1. cubic germanium (Ge) (Fd-3m), oxygen interstitial at the 30° Shockley partial, Burgers vector 1/6⟨112⟩, line along ⟨110⟩, glide plane (111), core structure: glide set, with its core atoms paired along the line, one defect per 16.1 Å of line: DFT-r2SCAN (remark: this method missed its lab check in Si) binding energy to the dislocation (positive if they attract, Fermi level 0.09 eV above the valence band) 0.81 eV, binding energy to the dislocation (positive if they attract, Fermi level 0.23 eV above the valence band) 0.81 eV